First-principles data

formula & symmetry & system & functional & remark & result \\
\hline
CuCl(110) & - & top Cu atom (originally bonded to 3 Cl) carrying 1 dmpe (dmpe = 1,2-bis(dimethylphosphino)ethane), 1.60 nm² cell & r2SCAN+rVV10 & the whole slab distorted, so it may not be the real surface & Bader charge on Cu 0.51 e; total Bader charge of the ligands 0.44 e; outward shift of the Cu atom 0.84 Å; d_min(Cu–surface) 2.34 Å; number of remaining Cu–surface bonds 3 \\
ordered Hf0.5Zr0.5O2 & Cmmm & Cu_Zr & r²SCAN & - & QTAIM charge of the Cu atom with the defect in the +3 charge state 1.52 e; QTAIM charge of the Cu atom with the defect in the +2 charge state 1.49 e; QTAIM charge of the Cu atom with the defect in the -1 charge state 1.50 e; QTAIM charge of the Cu atom with the defect in the -2 charge state 1.29 e; QTAIM charge of the Cu atom with the defect in the -3 charge state 0.85 e \\
CuCl2 (001) surface & - & top Cu atom (originally bonded to 4 Cl) carrying 1 CF3COO (the surface has 1 Cl fewer), simulation cell with a 1.67 nm² cross-section parallel to the surface & r2SCAN+rVV10 & a lower magnetic state may exist & Bader charge on Cu 1.07 e; total Bader charge of the ligands -0.67 e; outward shift of the Cu atom -0.01 Å; d_min(Cu–surface) 2.25 Å; number of remaining Cu–surface bonds 3 \\